First-principles data

Task: estimate the r2SCAN result for the (101) surface of monoclinic Mo3MnB4 (Pm).
Answer: surface energy σ 2.96 J m-2

Q: What does r2SCAN give for the (210) surface of orthorhombic PuSi (plutonium monosilicide) (Pnma)?
A: The surface energy σ is 1.16 J m-2.

Q: What does r2SCAN give for the (001) surface of monoclinic Cu2NiO4 (C2/c) (remark: may be polar)?
A: The surface energy σ is 1.10 J m-2.

Q: What does PBEsol give for the (100) surface of tetragonal SnGe2Si (I-42d)?
A: The surface energy σ is 0.98 J m-2.

Q: What does r2SCAN give for the (210) surface of MgGaO(BO3) (Pnma)?
A: The surface energy σ is 0.87 J m-2.

Task: estimate the r2SCAN result for the (211) surface of MgCdGe2P4 (I-4).
Answer: surface energy σ 0.86 J m-2

Q: What does r2SCAN give for the (100) surface of cubic LiPd6Ge (Fm-3m)?
A: The surface energy σ is 1.42 J m-2.

Task: estimate the r2SCAN result for the (111) surface of Cd2V2O7 (Fd-3m).
Answer: surface energy σ 0.66 J m-2